Computed values

Crystal, Case, Method, Remark, Result
the gas-phase reaction WF5(OSiMe3) → WF5 + OSiMe3, -, a collision-limit estimate on PBE0-D3(BJ), not checked against measurements, common logarithm of an upper bound on the high-pressure-limit rate constant in s⁻¹ at 200 °C -29.1; common logarithm of an upper bound on the high-pressure-limit rate constant in s⁻¹ at 300 °C -20.6; common logarithm of an upper bound on the high-pressure-limit rate constant in s⁻¹ at 400 °C -14.6
extra Zn atom in densified amorphous SiO2, "q = +2, midgap Fermi level, mean over the most stable site in each supercell", HSE06 on r2SCAN geometries, not checked against measurements; the glass is a bond-switching model, solution energy (atomic Zn reference) 0.77 eV
the reaction Mo(CH3C(CH2)(CH3)N)((CH3)3CN)* → Mo((CH3)3CN)* + CH3C(CH2)(CH3)N* on Si-terminated Mo3Si(110), -, rev-vdW-DF2, -, "molybdenum-nitrogen distance in the activated complex (bond being broken) 2.88 Å; ν_imag of the transition state (magnitude, slab frozen) 129 cm^-1; transition-state net Bader charge of the adsorbate -1.44 e; E_ZPE(TS) − E_ZPE(IS) -0.01 eV"
"Hf(MeCp)2Me(OMe) adsorbed on TiN(111), with a full layer of NH in the places of the next N", "coverage 0.68 per nm², intact", vdW-DF2, not checked against measurements; an idealized termination, binding energy to the surface (negative if bound) -0.75 eV
cyclic fragment cyclo[CH(SiH3)CHCHCHCH] on the Si-terminated PtSi(011) slab (cell axes b < a < c), -, detailed balance with unit sticking on r2SCAN+rVV10//rev-vdW-DF2, the same calculation in rev-vdW-DF2 missed its lab check on binding energies, log10 of the desorption rate constant in s⁻¹ at 200 °C -6.2; log10 of the desorption rate constant in s⁻¹ at 300 °C -2.0; log10 of the desorption rate constant in s⁻¹ at 400 °C 1.0
hydrogen interstitial (H_i) in amorphous In-Ga oxide with In:Ga = 2:1, "charge state -1, H forms a hydroxyl on an O with one Ga (1.93 Å) and two In neighbours (2.34, 2.40 Å), nearest other O 1.98 Å from H", r2SCAN, a learned potential made the glass; this method's wavenumbers just missed their lab check, O-H stretching vibration wavenumber without anharmonic correction 3366 cm^-1; O–H bond distance 0.984 Å; Bader charge of the hydrogen atom 0.60 e
"initially clean, siloxane-terminated α-quartz SiO2(0001) surface after adsorption of 0.7 HCl molecules per nm²", A = 1.44 nm² per surface cell, HSE06//r2SCAN+rVV10, "a rebuilt layer, which a real surface needn't reach", vacuum-referenced VBM of the slab's upper half -9.37 eV; local LUMO energy in the slab's upper half (vacuum level as zero) -1.31 eV
HF(ads) on clean Ru(0001), "molecular adsorption, coverage 0.99 nm⁻²", RPA@PBEsol//r2SCAN+rVV10, not checked against measurements, binding energy to the surface (negative if bound) -0.05 eV
bare Ta(110) slab, "surface Ta atom (bonded to 10 Ta, and to Cl and Al of the adsorbate; 0.1 Å above the adsorbate-free surface's top heavy atom) beside reacted AlCl3 (split into Al (on Ta) and 3 × Cl (on Ta)), surface coverage 0.81 nm⁻²", r2SCAN on r2SCAN+rVV10 geometries, other products may be lower, ground-state Bader charge of Ta 0.09 e; atoms-in-molecules (AIM) charge on Ta with the core vacancy present and its charge counted -0.72 e
homogeneous gas reaction in which Ru(C6H6) oxidatively adds H2O to afford RuH(C6H6)(OH), -, ωB97M-V//ωB97X-D3(BJ) (ωB97X-V for some structures), this method missed its lab check on activation energies, 298 K activation enthalpy for the triplet channel measured from the separated-reactant asymptote 45.6 kJ mol⁻¹
amorphous CaMgSi2O6, "reaction Si-O + H2O → Si-OH + H-O of one molecule with one Si-O bond, at one 1.68 Å bond picked as typical, with the attacked Si bonded to 4 O, and the leaving O to 2 Si and 1 Ca at angles of 89° and 124° to the bond, at the transition state", r2SCAN+rVV10, a learned potential made the glass; other bonds change too, partial-Hessian imaginary frequency (remaining host atoms fixed) 525 cm^-1; Si–O distance for the scissile bond (attacked to departing atom) 1.90 Å; Si···O separation of the attacked centre and the guest molecule's O 1.94 Å; internuclear distance r from the transferred H to the O of the attacking molecule 1.32 Å; interatomic distance between the departing O and the migrating H 1.13 Å
isolated neutral Al–Zr atom pair, "lowest state found, V(r)/(Z_1Z_2e²/4πε_0r)", scalar-relativistic r2SCAN, not checked against measurements, screening function φ(0.5 Å) 0.0703; screening function φ(0.6 Å) 0.0471; screening function φ(0.7 Å) 0.0331; screening function φ(0.8 Å) 0.0246
H-terminated Si(100)-(2×1) (one H per dimer atom), "etch step (*Si)2(*SiH)SnF + HF(g) + H2O(g) → (*Si)2SnF2 + *SiH2 + H2O(g) (HF breaking the Sn-Si dimer bond, with H2O as the proton's relay; Sn in place of the reacting Si atom), 1.18 nm² slab model", r2SCAN+rVV10, -, ZPE correction to the activation energy from the adsorbed state -0.13 eV; ZPE correction to the transition-state energy relative to the separated reactants 0.04 eV; zero-point correction ΔE_ZPE to the adsorption energy of the co-adsorbed reactant pair 0.17 eV; zero-point contribution to ΔE_rxn from separated reactants to separated products 0.01 eV
non-crystalline In-Zn oxide of metal composition In:Zn = 1:2, "O atom (bonded to 2 In and 2 Zn; 3.39 Å from the defect) at interstitial H (charge -1; as H on metal; nearest metals In at 1.9 Å, In at 1.9 Å, In at 3.1 Å, Zn at 3.1 Å and Zn at 3.2 Å)", HSE06 on r2SCAN geometries, such values missed their lab check; a learned potential made the glass; usually not the lowest form at this charge, ¹⁷O quadrupole coupling constant (C_Q) 1.95 MHz
the gas-phase dissociation Ru(EtCp)Et⁻ → Ru(EtCp) + C2H5⁻, -, ωB97M-V//ωB97X-D3(BJ), not checked against measurements, ΔE_diss(0 K) 3.79 eV
diamond-structure Si (Fd-3m) in which Al replaces 0.781% of the atoms (N_Al = 3.9×10²⁰ cm⁻³), "periodic neutral impurities, r2SCAN lattice of the undoped host, spin-orbit coupling neglected", LAK on r2SCAN geometries, the same calculation in HSE06 missed its lab check, optical effective mass of the valence-band holes 0.384 m_e; bare plasma frequency ωp 1.18 eV
the gas-phase dissociative ionization e⁻ + BCl → B⁺ + Cl + 2 e⁻, -, r2SCAN-D4//ωB97X-D3(BJ), not checked against measurements, thermodynamic threshold energy at 0 K 14.02 eV
F occupying the oxygen site in amorphous 4:2:3 In-Ga-Zn oxide, "where the host O had bonds of 1.80 Å to Ga, 1.89 Å to Zn and 2.14 Å to In", HSE06, "a learned potential made the glass; not checked against measurements; one site in one model; the ion has left its site, so it's more like an interstitial near a neutral vacancy", trap depth Ec − Et (+/-) -0.66 eV
"near-interfacial V_O defect with one N atom added, a-HfO2 on a-InGaZn4O7", 1.0 Å from interface 1 on the amorphous HfO2 side, r2SCAN, one site in one model; a metastable level in HSE06; the glass itself may hold the carrier; the same calculation in HSE06 missed its lab check, "trap energy ET − EV for the 0/-1 transition, with respect to the a-InGaZn4O7 valence band 1.27 eV"
acid hydrolysis reaction [B(OH)F2–F]⁻(aq) + H3O⁺(aq) (B–F cleavage), dissociative route in 1 M etchant with 3 extra explicit solvent waters, DLPNO-CCSD(T)/CBS//B3LYP-D4 plus ωB97M-V/SMD solvation, "this method missed its lab check; rough, as its top isn't a saddle", activation free energy at 25 °C (largest rise from the reactants or any earlier minimum) 72.6 kJ mol⁻¹; base-10 logarithm of the per-bond Eyring rate in s⁻¹ at 25 °C and an etchant concentration of 1 mol L⁻¹ 0.1
"4H-SiC:In (P63mc, [In] = 3.0×10²¹ cm⁻³, 6.25% of C sites)", "periodic array of neutral dopants, site beside 4 Si (hexagonal), at the undoped r2SCAN lattice, site symmetry 3m", r2SCAN, "not checked against measurements; another form is close in energy, and other methods may prefer it", average bond length around In 2.346 Å; distance from In to its closest neighboring atom 2.285 Å; longest bond length around In 2.366 Å; off-centre displacement of indium 0.01 Å; average nearest-neighbor distance of the replaced atom in the undoped crystal 1.886 Å; mean linear strain ε_lin if the fixed-cell constraint were released 2.175 %
gas-phase dissociative electron attachment e⁻ + HfCl3(NMe2) → HfCl2(NMe2)⁻ + Cl, -, PBE0-D3(BJ)//ωB97X-D3(BJ), not checked against measurements, thermodynamic threshold energy at 0 K 4.52 eV
transition state of the gas-phase oxidative addition Ir(MeCp) + CH3OH → IrH(CH3O)(MeCp), triplet pathway, ωB97X-D3(BJ), -, r_O–H (breaking bond) 1.32 Å; Mayer bond order (MBO) of the O–H bond being broken 0.38; r(Ir–O) for the bond being formed 2.05 Å; MBO of the forming Ir–O bond 0.54; r(Ir–H) for the bond being formed 1.69 Å; MBO of the forming Ir–H bond 0.60
first intermediate in the aqueous oxidation of the Si-Ge bond of SiH(OH)2-GeH3 (a cluster model of SiGe) by H2O2, "3 further explicit waters, etchant at 1 mol/L, multistep oxidation; at this point: adduct", ωB97M-V/SMD//B3LYP-D4, -, Wiberg bond index of the Si–Ge bond to the leaving group 0.84; partial charge on the central Si from IAO population analysis 1.29 e; IAO charge on the leaving Ge 0.11 e
W(110) (clean surface), "inhibitor layer of octylphosphonic acid (bound by OctPO3H2 → PC8H18O3* + ½ H2), slab cell with a surface area of 1.48 nm²", r2SCAN+rVV10, this method missed its lab check on layers' densities and losses; its electronic state is in doubt, "saturation packing density, limited by available sites or by a loss of over 2.0 eV in energy gain relative to the first molecule 5.4 molecules per nm²"
isolated neutral Nb–Pt atom pair, "state: lowest found, energy reference: free atoms", scalar-relativistic Hartree-Fock, "not checked against measurements; lacks spin-orbit coupling, which matters here", energy relative to the separated atoms at R = 1.8 Å 4.285 eV; energy relative to the separated atoms at R = 2 Å 1.011 eV
gaseous GaH3(NMe3), name: trihydrido(trimethylamine)gallium, ωB97M-V//ωB97X-D3(BJ), -, energy change on structural relaxation of the cation after vertical ionization -1.03 eV
reaction Cu(hfac)* → Cu(CF3C(O)CC(CF3)O)* + H* on Cu(111), hfac: hexafluoroacetylacetonate, r2SCAN+rVV10//rev-vdW-DF2, this method puts whole depositions too far uphill, reaction energy at infinite separation of the adsorbed species 0.53 eV
amorphous InGaZnO4 quenched at 3 K/ps, "O atom (bonded to 2 In and 1 Ga; 3.09 Å from the defect) at interstitial H (charge +1; as a hydroxyl; nearest metals Zn at 2.6 Å, Ga at 2.6 Å, Zn at 2.7 Å, In at 2.8 Å and In at 3.2 Å)", r2SCAN, "not checked against measurements; a learned potential made the glass; includes a lasting rearrangement of the glass; without the cell's charged background, about 0.2 eV higher per unit of positive charge; with the core hole its sign may differ", "O 1s BE shift (initial state only) vs. mean O BE of the defect-free film 0.08 eV; O 1s binding energy shift without final-state effects, relative to the same atom in the absence of the defect 0.07 eV"
the reaction CCHCHC* → CHCHC* + C* on Si-terminated C49-TiSi2(021) (axes a < c < b), -, harmonic transition-state theory on RPBE//rev-vdW-DF2, -, "200 °C forward rate constant, log10(k/s⁻¹) -1.3; 300 °C forward rate constant, log10(k/s⁻¹) 1.2; 400 °C forward rate constant, log10(k/s⁻¹) 3.0; log10 of the reverse reaction rate per site in s⁻¹ at unit coverages and 300 °C -1.5"
gas-phase dissociative electron attachment e⁻ + MgCp(SH) → Mg(SH)⁻ + Cp, -, CCSD(T)//ωB97X-D3(BJ), not checked against measurements, thermodynamic threshold energy at 0 K 2.20 eV
gas-phase reaction Y(nPr)3 → YH(nPr)2 + propene, -, PBE0-D3(BJ), -, absolute wavenumber of the transition state's imaginary normal mode 310 cm^-1; internuclear distance of the partially broken C-H bond in the activated complex 2.034 Å; internuclear distance of the partially broken Y-C bond in the activated complex 2.556 Å; RTS(Y-H) for bond formation 2.032 Å